Q: What does VASP (PBEsol with hybrid band edges) give for a solid solution of 20 mol% WS2 in WSe2, Nb-doped at a level of 10^20.7 cm⁻³, after growth at 900 °C with anion share 0.8 (remark: an upper limit)?
A: The log10 of the compensating charge per cm³ is 12.

Task: estimate the drift-diffusion with the PBEsol/HSE06 barrier result for the HKMG stack (WC gate, 2.2 nm HfO2 HK, 0.4 nm SiO2 IL, contact plane containing 3 Pt, O plane containing 1 N).
Answer: threshold voltage 0.704 V and channel charge 0.434 10¹²/cm²